HSE06 ΔSCF on r2SCAN+rVV10 geometries predicts that a surface Hf atom (bonded to 6 O, and to Cl of the adsorbate; 1.1 Å below the adsorbate-free surface's top heavy atom; one of 2 alike) beside intact adsorbed AlCl3 on clean (-111) face of HfO2 in the monoclinic phase (0.76 nm⁻² coverage) (remark: its lab check passed, but had no case like this; less sure for a transition metal in a compound) has a ΔBE(Hf 4f7/2) vs. the substrate peak of 0.22 eV.